Calculated properties

Within HSE06 on r2SCAN geometries, an In atom (neighbours O at 2.15, 2.22, 2.25, 2.26, 2.28 and 2.31 Å; nearest metal In at 3.31 Å; 4.7 Å from the defect) at an O vacancy (charge +1; the missing O was bonded to 3 In and 1 Ga; nearest metals Ga at 1.9 Å, In at 2.1 Å, In at 2.4 Å, In at 2.5 Å and In at 3.7 Å) in amorphous In-Ga mixed oxide with a molar In-to-Ga ratio of 3:1 (remark: not checked against measurements; a learned potential made the glass; this method's Ga and In couplings were 30 to 70% too small in two measured radicals; the isotropic part lacks core polarization; this form is never the stable one in HSE06) is found to have a ¹¹⁵In Fermi contact hyperfine coupling of 100 MHz, a ¹¹⁵In hyperfine coupling tensor principal component (smallest in magnitude) of 95.0 MHz, a ¹¹⁵In A-tensor principal value (middle by absolute value) of 95.0 MHz and a principal hyperfine parameter A_ii of ¹¹⁵In (largest in magnitude) of 108 MHz.

The band of the antisymmetric N-H stretch of hydrogen-bonded NH2 bonded to Si (one mode per cell) at the reacting site before the step N-MoF5* + N2H4 → N-MoF4(NHNH2)* + HF (earlier: MoF6 binds at N-H and loses F as HF; one surface proton had also moved) on β-Si3N4(0001) with 6.0 NH2 and 6.0 NH per nm² (1.5 nm² cell) was studied in DFT (PBEsol) (remark: not checked against measurements; rough, from few k-points), where its I_IR per cell (in-plane, x + y) equals 73 km/mol.

A Cl atom (bonded to Al, and to Ir of the surface) of intact adsorbed AlMe2Cl on clean Ir(111) surface (adsorbate coverage of 0.98 per nm²) was studied in PBEsol ΔSCF on r2SCAN+rVV10 geometries (remark: its lab check passed, but had no case like this; partly dissociated, with a bond stretched by over 18%), where its Fermi-referenced Cl 2p3/2 XPS binding energy calibrated to a single measured peak equals 198.53 eV.

The reaction Mo(CO)6 → Mo(CO)5* + CO at a full inhibitor layer of methanesulfonic acid (bound by MeSO3H + OH* → CH3SO3* + H2O; 3.4 per nm²), less one molecule per cell, on amorphous SiO2 surface with an OH density of 4.1 nm⁻² (lateral cell area 1.45 nm², under 10 Pa of gas) was studied in transition-state theory on HSE06-D3(BJ)//r2SCAN+rVV10 (remark: not checked against measurements; one patch of a glass that a learned potential made; the slab has a lower form; with estimated vibrations), where its base-10 logarithm of the per-site net rate in s⁻¹ at 150 °C, assuming no competing reactions equals -6.8, its base-10 logarithm of the per-site net rate in s⁻¹ at 250 °C, assuming no competing reactions equals -5.3 and its base-10 logarithm of the per-site net rate in s⁻¹ at 350 °C, assuming no competing reactions equals -4.3.

Within scalar-relativistic r2SCAN, an isolated system of one neutral niobium atom and one neutral cadmium atom (lowest-energy state found, zero impact parameter, as a function of c.m. collision energy) (remark: not checked against measurements) is found to have a distance of closest approach at 1000 eV of 0.694 Å and a distance of closest approach at 3000 eV of 0.4911 Å.

wurtzite Al0.67Sc0.33N with Zn on 8.33% of the cation sites and Si on 8.33% of the cation sites (stress-free, one quasi-random Al24Sc16Si4Zn4N48 cell) was studied in r2SCAN+rVV10, where its density equals 3.625 g/cm³, its effective polar phonon frequency for E ⊥ c equals 595 cm⁻¹ and its ω_eff,∥ of the polar phonons (∥ c) equals 473 cm⁻¹.

Within detailed balance with unit sticking on r2SCAN+rVV10//rev-vdW-DF2, SiI3N(C(CH3)(NCH(CH3)2))(CH(CH3)2)/CoSi2(110) (Co/Si-terminated) (remark: the same calculation in rev-vdW-DF2 missed its lab check on binding energies; a lower, chelated state may have been missed) is found to have a base-10 logarithm of the desorption rate constant in s⁻¹ at 200 °C of 9.4, a base-10 logarithm of the desorption rate constant in s⁻¹ at 300 °C of 11.0 and a base-10 logarithm of the desorption rate constant in s⁻¹ at 400 °C of 12.1.

Within r2SCAN (VASP), a substitutional aluminum atom occupying the germanium site at the (0001) stacking fault of type I3 (T2) in germanium (#194) (net charge -1 e) (remark: not checked against measurements) is found to have a ΔE_seg (site adjacent to the fault plane, nearest position, negative = segregation favored) of 0.004 eV and a segregation energy at the lowest-energy site near the fault (negative = bound) of 0.000 eV.

Within B2GP-PLYP-D3(BJ)//ωB97X-D3(BJ), the capture of a free electron by vapor-phase ZrCl3(NC4H8) with dissociation to ZrCl3⁻ + NC4H8 (ligand: pyrrolidino) (remark: not checked against measurements; a ground state's spin is unsure; spin-contaminated) is found to have a 0 K thermochemical limit for the reaction of 2.70 eV.

the dissociation of adsorbed AlHCl2 into adsorbed AlHCl and Cl on Rh(111) was studied in harmonic transition-state theory on optB88-vdW//rev-vdW-DF2 (remark: the same calculation in rev-vdW-DF2 missed its lab check on barriers; a bond is so stretched that an adsorbate may be little more than its pieces), where its log10 of the reverse rate constant in s⁻¹ at 300 °C, per site at unit coverages equals 9.8.

the reaction Ti(N(CH3)2)2Cl2* + AlH3* → Ti(N(CH3)2)2Cl* + AlH3Cl* on Al-terminated γ-TiAl(110) was studied in harmonic transition-state theory on RPBE//rev-vdW-DF2 (remark: a bond is so stretched that an adsorbate may be little more than its pieces; further bonds break past the saddle), where its log10 of the reverse rate constant in s⁻¹ at 300 °C, per site at unit coverages equals -3.3.

A Zn atom (neighbours O at 1.90, 1.90 and 1.90 Å; H at 1.82 Å; nearest metal Zn at 3.02 Å; 1.82 Å from the defect) at interstitial H (charge 0; as H on metal; nearest metals Zn at 1.7 Å, Zn at 1.8 Å, In at 2.9 Å, In at 3.3 Å and In at 3.5 Å) in amorphous mixed oxide of indium, gallium and zinc in the atomic proportions 2:1:2 was studied in LAK on r2SCAN geometries (remark: a learned potential made the glass; the structure isn't a minimum in HSE06; this form is never the stable one in HSE06), where its s-projected atomic spin population (PAW sphere) equals -0.005 electrons, its p-electron spin moment of the atom within its PAW sphere equals 0.013 electrons and its d-orbital spin population in the atom's PAW sphere equals 0.042 electrons.

A freestanding 1.75 nm (0001) film of molybdenum phosphide (#187) (thickness 11 atomic layers, two Mo-terminated surfaces, plus an ordered top-side O adlayer, areal density 5.5 at./nm², T = 300 K, I ∥ [1-100]) was studied in PBEsol + non-self-consistent spin-orbit coupling on rescaled r2SCAN geometries (remark: not checked against measurements), where its width-normalized ballistic conductance equals 12.5 G₀/nm, its Sharvin conductance per unit area equals 0.556 ×10¹⁵ S/m², its area-normalized ballistic conductance relative to bulk equals 0.897, its (σ/τ)/(σ/τ)_bulk at equal constant τ equals 0.564 and its ballistic conductance relative to the clean film along the same crystal direction equals 0.895.

Within r2SCAN+rVV10, a 3-atom Sb cluster on the bare TiN(100) surface (lowest-energy flat-lying configuration) is found to have a min. d(Sb–Sb), intracluster of 2.79 Å, a shortest bond length to surface Ti of 2.91 Å, a total Bader charge of the cluster of -0.92 e, a Hirshfeld net spin population N↑ − N↓ of the cluster of 0.0 μB and an adhesion energy from a single-point free-cluster reference at the supported geometry (positive if bound) of 3.40 eV.

single Co atom on freestanding pristine monolayer 1T-ZrS2 (at its landing site) was studied in r2SCAN+rVV10 (remark: the spin state depends on the k-mesh), where its m_Hirshfeld(Co) equals 1.89 μB and its net spin moment equals 3 μB.

Within DFT (r2SCAN), indium phosphide (#216) (stretched along [100] with all other stress components relaxed to a constant 4 GPa hydrostatic pressure, stress and strain in excess of their hydrostatic values) is found to have an enthalpy change ΔH at a tensile strain of 15% of 117.6 meV/atom, an enthalpy change ΔH at a tensile strain of 17.5% of 162.1 meV/atom, an enthalpy change ΔH at a tensile strain of 20% of 213.6 meV/atom, an enthalpy change ΔH at a tensile strain of 22.5% of 271.8 meV/atom and an enthalpy change ΔH at a tensile strain of 25% of 335.8 meV/atom.